| Formula | Symmetry | Case | expt. | Method | Remark | Surface energy [J/m2] |
|---|---|---|---|---|---|---|
| KYS$_{2}$ | R$\bar{3}$m | (11$\bar{2}$0) facet, 6.1 Å thick film | - | AM05 | - | 0.79 |
| GaAlO$_{3}$ | R$\bar{3}$ | (10$\bar{1}$1) facet, 8.1 Å thick film | - | MACE-MPA-0 (machine-learned potential) | - | 1.58 |
| rocksalt aluminum nitride | - | (110) facet, 17.2 Å thick film | - | DFT (LDA) | doubtful: it includes the strain energy of another functional's geometry | 3.80 |
| IrAgSi2 | Pmn21 | (100) surface, 3.6 Å film | - | rev-vdW-DF2 | doubtful: it includes the strain energy of another functional's geometry | 1.24 |
| hcp zirconium | - | (11$\bar{2}$0) facet, 9.7 Å thick film | Zr (α (hcp), P63/mmc): mean surface energy 1.9 J/m² | DFT-PBE | - | 1.65 |
| B20 cobalt monosilicide | - | (001) facet, 4.4 Å thick film | - | DFT (r2SCAN) | doubtful: it includes the strain energy of another functional's geometry | 2.05 |
| NiCu | C2/m | (110) facet, 4.8 Å thick film | - | DFT-PBE | - | 2.03 |
| NiSi2 | Fm-3m | (111) surface, 15.6 Å film | - | DFT-PBE | doubtful: it includes the strain energy of another functional's geometry | 0.99 |
| As$_{2}$STe$_{2}$ | Cm | (010) facet, 5.9 Å thick film | - | DFT (r2SCAN) | doubtful: it includes the strain energy of another functional's geometry | 0.22 |
| ordered AlP$_{0.5}$As$_{0.5}$ | R3m | (11$\bar{2}$0) facet, 7.9 Å thick film | - | DFT (LDA) | doubtful: it includes the strain energy of another functional's geometry | 0.96 |
| rhenium monosilicide | P2$_{1}$3 | (001) facet, 7.1 Å thick film | - | DFT-PBEsol | - | 2.71 |
| TaRu | R$\bar{3}$m | (11$\bar{2}$0) facet, 8.7 Å thick film | - | MACE-MPA-0 (machine-learned potential) | - | 2.28 |
| ordered PtGe$_{0.5}$Si$_{0.5}$ | Pmc2$_{1}$ | (010) facet, 6.0 Å thick film | - | DFT-PBE | doubtful: it includes the strain energy of another functional's geometry | 1.69 |
| ZnHgTe2 | R3m | (11-20) surface, 11.3 Å film | - | PBE+U | doubtful: it includes the strain energy of another functional's geometry | 0.15 |
| FeCoNi | I4mm | (100) facet, 6.1 Å thick film | - | PET-OMat-S (machine-learned potential) | - | 2.42 |
| bcc potassium | - | (111) facet, 10.5 Å thick film | K (bcc, Im-3m): mean surface energy 0.149 J/m² | DFT-PBEsol | - | 0.15 |